Computed values

Formula & Case & Theory & Remark & Result \\
\hline
V_O defect in amorphous In-Ga-Zn oxide, In/Ga/Zn = 5/1/3 & number of atoms: 168, sample index: 2, Fermi level: CBM, reference: ½O$_2$ & r²SCAN & a learned potential made the glass; not checked against measurements & defect formation energy at the lowest-energy site, q = +2 1.16 eV \\
H interstitial in amorphous SnO$_2$ & mean over samples, Fermi level at the conduction band minimum, against ½H$_2$ & DD-PBE0 & a learned potential made the glass; not checked against measurements & defect formation energy at the lowest-energy site, q = +1 -1.54 eV; defect formation energy at the lowest-energy site (q = -1, only the hydride counted for q = -1) 0.35 eV \\
O-site vacancy in 1:1 In:Zn amorphous oxide (cation atomic ratio) & number of atoms: 162, sample index: 3, Fermi level: CBM, reference: ½O$_2$ & HISS & a learned potential made the glass; not checked against measurements & defect formation energy at the lowest-energy site, q = 0 2.23 eV \\
H interstitial in amorphous In-Sn-O (In:Sn = 5:1) & number of atoms: 155, sample index: 2, Fermi level: CBM, reference: ½H$_2$ & HSE06 (relaxed in HSE06) & a learned potential made the glass; not checked against measurements; includes a lasting rearrangement of the glass & ΔE$_f$ of OH adjacent to two trapped electrons at its lowest-energy site (q = -1) 0.19 eV \\
interstitial H in amorphous In-Ga-Sn-Zn oxide (In:Ga:Sn:Zn = 2:1:1:2) & 145-atom sample no. 3, Fermi level at the conduction band minimum, against ½H2 & HSE06 (relaxed in HSE06) & a learned potential made the glass; not checked against measurements & defect formation energy at the lowest-energy site, q = +1 -0.93 eV; defect formation energy at the lowest-energy site (q = -1, only the hydride counted for q = -1) 0.49 eV \\
interstitial H in amorphous In-Si-Zn oxide (In:Si:Zn = 3:1:2) & 145-atom sample no. 6, Fermi level at the conduction band minimum, against ½H2 & HISS & a learned potential made the glass; not checked against measurements; includes a lasting rearrangement of the glass & ΔE$_f$ of OH adjacent to two trapped electrons at its lowest-energy site (q = -1) -0.71 eV \\
interstitial H in amorphous In-Sn-Zn-O with an In:Sn:Zn atomic ratio of 3:1:2 & number of atoms: 145, sample index: 3, Fermi level: CBM, reference: ½H$_2$ & HISS & a learned potential made the glass; not checked against measurements & defect formation energy at the lowest-energy site, q = +1 -1.03 eV; defect formation energy at the lowest-energy site (q = -1, only the hydride counted for q = -1) 0.77 eV; ΔE$_f$ of OH adjacent to two trapped electrons at its lowest-energy site (q = -1) -0.15 eV \\
H interstitial in amorphous In-Zn-O (In:Zn = 5:1) & number of atoms: 174, sample index: 7, Fermi level: CBM, reference: ½H$_2$ & HSE & a learned potential made the glass; not checked against measurements & ΔE$_f$ of OH adjacent to two trapped electrons at its lowest-energy site (q = -1) 0.58 eV \\
interstitial H in amorphous In-Ga-Sn-O with an In:Ga:Sn atomic ratio of 4:1:1 & number of atoms: 155, sample index: 3, Fermi level: CBM, reference: ½H$_2$ & HISS & a learned potential made the glass; not checked against measurements; includes a lasting rearrangement of the glass & ΔE$_f$ of OH adjacent to two trapped electrons at its lowest-energy site (q = -1) -0.50 eV \\
H interstitial in amorphous In-Si-O (In:Si = 14:1) & number of atoms: 152, sample index: 2, Fermi level: CBM, reference: ½H$_2$ & HSE & a learned potential made the glass; not checked against measurements; includes a lasting rearrangement of the glass & ΔE$_f$ of OH adjacent to two trapped electrons at its lowest-energy site (q = -1) 0.18 eV \\
H interstitial in amorphous Sn-Zn-O (Sn:Zn = 1:2) & number of atoms: 154, sample index: 4, Fermi level: CBM, reference: ½H$_2$ & DD-PBE0 & a learned potential made the glass; not checked against measurements; includes a lasting rearrangement of the glass & ΔE$_f$ of OH adjacent to two trapped electrons at its lowest-energy site (q = -1) -0.17 eV \\
H interstitial in amorphous In-W-O (In:W = 14:1) & number of atoms: 156, sample index: 4, Fermi level: CBM, reference: ½H$_2$ & DD-PBE0 & a learned potential made the glass; not checked against measurements & defect formation energy at the lowest-energy site, q = +1 -1.21 eV; defect formation energy at the lowest-energy site (q = -1, only the hydride counted for q = -1) 0.57 eV \\
H interstitial in amorphous Ga-Zn-O (Ga:Zn = 5:1) & number of atoms: 174, sample index: 2, Fermi level: CBM, reference: ½H$_2$ & HSE06 (relaxed in HSE06) & a learned potential made the glass; not checked against measurements & defect formation energy at the lowest-energy site, q = +1 -0.01 eV \\
interstitial H in amorphous In-Ga-Zn-O with an In:Ga:Zn atomic ratio of 1:2:1 & number of atoms: 171, sample index: 2, Fermi level: CBM, reference: ½H$_2$ & HISS & a learned potential made the glass; not checked against measurements & defect formation energy at the lowest-energy site, q = +1 -0.80 eV \\
interstitial H in amorphous In-Sn oxide (In:Sn = 9:1) & 153-atom sample no. 6, Fermi level at the conduction band minimum, against ½H2 & r²SCAN & a learned potential made the glass; not checked against measurements & defect formation energy at the lowest-energy site, q = +1 -1.98 eV; defect formation energy at the lowest-energy site (q = -1, only the hydride counted for q = -1) 1.40 eV \\